{"compound": "Se₂Ta", "system": "sheet", "method": "PBEsol", "DOS near E_F (about ±0.2 eV) [states/eV per atom]": 0.609}